Simulation summary

transition-state theory on rev-vdW-DF2//r²SCAN+rVV10 gives the etch step (*O)2SiF2 + Cl2(g) → (*O)SiClF2 + *OCl (Cl2 breaking the Si-O back bond) on α-quartz SiO2(0001) with a silanol number of 9.7 OH/nm² (all geminal) (1.44 nm² slab model) (remark: r2SCAN+rVV10 missed its lab check on barriers; a lower path may exist) a log10(r/s⁻¹) for barrier crossing per vacant site from the gas at 1 Torr and 25 °C of -36.8, a log10(r/s⁻¹) for barrier crossing per vacant site from the gas at 1 Torr and 250 °C of -20.3, a log10(r/s⁻¹) for barrier crossing per vacant site from the gas at 1 Torr and 600 °C of -11.3, a log₁₀ of the surface reaction rate constant k (s⁻¹) from the adsorbed state at 25 °C of -32.0, a log₁₀ of the surface reaction rate constant k (s⁻¹) from the adsorbed state at 250 °C of -13.5 and a log₁₀ of the surface reaction rate constant k (s⁻¹) from the adsorbed state at 600 °C of -3.6.
transition-state theory on r²SCAN+rVV10 gives the etch step (*Si)SiF3 + H2O2(g) → *Si(OH) + SiF3(OH)(g) (H2O2 breaking the last Si-Si back bond; once the site has reacted with 2 HF) on Si(111):H with one H per top Si (A = 1.15 nm² per surface cell) (remark: this method missed its lab check on barriers; a lower path may exist) a log10(rate/s⁻¹) per free site, from the gas at 1 Torr and 25 °C of -5.2, a log10(rate/s⁻¹) per free site, from the gas at 1 Torr and 250 °C of -2.1, a log10(rate/s⁻¹) per free site, from the gas at 1 Torr and 600 °C of -0.3, a log10 k (k in s⁻¹) at 25 °C, starting from the adsorbed state of 0.7, a log10 k (k in s⁻¹) at 250 °C, starting from the adsorbed state of 5.5 and a log10 k (k in s⁻¹) at 600 °C, starting from the adsorbed state of 8.0.